When Fe in the Cu matrix (T = 400 K) is calculated with r²SCAN, the free energy of grain boundary segregation is -0.127 eV, the segregation energy at the most favourable site is -0.138 eV and the excess volume per solute atom is 1.30 Å^3. When Pd in Al at 700 K is calculated with r²SCAN, the free energy of grain boundary segregation is -0.352 eV and the excess volume per solute atom is -3.66 Å^3.